First-principles data

HISS run on an O vacancy with added N near the interface of monoclinic HfO2(001) on amorphous SiO2, 0.2 Å into the monoclinic HfO2 from interface 1 (remark: one site in one model; a metastable level in HSE06; includes a wider rearrangement of the stack; the same calculation in HSE06 missed its lab check) finished: Et − EV (+1/0, m-HfO2) = 3.44 eV
HSE06 run on 4H-SiC (P63mc), nitrogen–vacancy complex (NC–VC), in the lowest-lying minimum on its diffusion path (remark: a rival form or path lies close; not checked against measurements) finished: relaxation volume for q = -1, EF at the VBM = -1.9 Å^3, relaxation volume in charge state -1 with the Fermi level at the conduction band minimum = -2.3 Å^3
rev-vdW-DF2//r2SCAN+rVV10 run on otherwise bare Si(001)-(2×1) strained −3.0% in plane, reaction GeH3* → GeH2* + H* (decomposition of an adsorbed fragment; the group's H moves to a surface Si atom that is two bonds from its site, and its Ge atom bonds to a surface Si atom that is bonded to its site) at the two atoms of one dimer (Si-GeH3 and Si-H), cell cross-section 2.22 nm² parallel to the surface (remark: not checked against measurements; a bare dimer is flat rather than buckled in some state) finished: reaction energy for forming the product at the most favorable site found = -0.97 eV
RPBE run on Ru-Al compound RuAl (Pm-3m), chromium substituting for ruthenium (CrRu) (remark: not checked against measurements) finished: relative formation energy of Cr (most stable site = 0) under extreme Ru-rich conditions, at which a native defect forms at no energy cost = 1.62 eV, relative formation energy of Cr (most stable site = 0) under extreme Al-rich conditions, at which a native defect forms at no energy cost = 0.00 eV, relative formation energy of Cr (most stable site = 0) at chemical potentials midway between the two limits = 0.58 eV
HSE06 on r2SCAN+rVV10 geometries run on a free-standing (001) film of 4 cation layers cut from polar orthorhombic (Pca21) HfO2, polar axis c, with 2 H2O taken up on each face and 1 × (H⁺ taken off on the positive face and H⁺ added on the negative face) per 26 Å² cell (remark: not checked against measurements; sensitive to the arrangement of H) finished: vacuum level on the side the polarization points toward minus that on the opposite side = 0.64 eV
RPBE//rev-vdW-DF2 run on PH2 adsorbed on Si-terminated MnP-type RhSi(011) (axes b < a < c) (remark: the same calculation in rev-vdW-DF2 missed its lab check) finished: reaction energy of formation from gaseous PH3 and gaseous H2 = -0.58 eV
ωB97M-V//PBE0-D3(BJ) run on gas-phase reaction BH2(OiPr) → BH2(OH) + propene (remark: not checked against measurements) finished: 298 K reaction enthalpy = 69.3 kJ/mol, ΔrG (298 K, 1 bar) = 19 kJ/mol, ΔrG (500 K, 1 bar) = -16 kJ/mol, ΔrG (700 K, 1 bar) = -51 kJ/mol
PBE0-D3(BJ)//ωB97X-D3(BJ) run on the gas-phase dissociative ionization e⁻ + ZrCl4(NHMe2) → ZrCl3(NHMe2) + Cl⁺ + 2 e⁻ (remark: not checked against measurements) finished: minimum energy thermochemically required for the reaction at 0 K = 17.64 eV
CCSD(T)//ωB97X-D3(BJ) run on the gas-phase dissociation SiF2(NH3) → SiF2 + NH3 (remark: not checked against measurements) finished: bond dissociation energy (BDE) at 0 K = 0.62 eV
r2SCAN + a Boltzmann size-effect model run on D023 ZrAl3, top surface (110), transport within that plane at right angles to [1-10], monocrystalline, completely diffuse boundary scattering, D0_23 ordering (remark: not checked against measurements; its bulk resistivity comes from a calculation that missed its lab check) finished: thin-film resistivity at 295 K and 5 nm thickness = 54.6 μΩ cm, thin-film resistivity at 295 K and 10 nm thickness = 36.5 μΩ cm, thin-film resistivity at 295 K and 20 nm thickness = 26.2 μΩ cm
optB88-vdW//rev-vdW-DF2 run on splitting of adsorbed CH2C(CH)CH2 into adsorbed CH2C(C)CH2 and one hydrogen adatom on the nitrogen-terminated (10-11) plane of epsilon-phase TaN (remark: the same calculation in rev-vdW-DF2 missed its lab check) finished: barrier height from the adsorbed reactant to the transition state = 0.80 eV
B2GP-PLYP-D3(BJ)//ωB97X-D3(BJ) run on reaction AlH2(OH)(g) + e⁻ → AlH2⁺(g) + OH⁻(g) + e⁻ (remark: not checked against measurements) finished: minimum energy thermochemically required for the reaction at 0 K = 10.85 eV
rev-vdW-DF2 run on surface reaction CH2CH(CH2)O_ads → CH2CHCH2_ads + O_ads on single-crystal Mo(111) (remark: not checked against measurements) finished: reaction energy E_rxn, non-interacting separate adsorbates = -1.24 eV
CCSD(T)//ωB97X-D3(BJ) run on production of O2CH⁻ plus Rh(O2CH) by dissociative attachment of a free electron to vapor-phase Rh(O2CH)2 (remark: not checked against measurements) finished: minimum energy thermochemically required for the reaction at 0 K = 0.65 eV
HSE06 run on Al-for-S substitution in a freestanding 2H-phase WS2 monolayer (remark: such values missed their lab check) finished: (-2/-1) CTL above the VBM = 2.69 eV, (-2/-1) CTL below the CBM = -0.33 eV, ε(-1/-2) vs. vacuum = -3.43 eV
optB88-vdW//rev-vdW-DF2 run on CHCHCHCHCH + O → CHCHCHCHC + OH reaction with all species adsorbed on Rh(111) (remark: not checked against measurements) finished: reaction energy E_rxn, non-interacting separate adsorbates = 0.05 eV